Simulation summary

compound; symmetry; system; theory; density of states within about 0.2 eV of the Fermi level [states/eV per atom]
Zr4TiC5; I4/mmm; (110) surface, 9.2 Å film; EV93; 0.152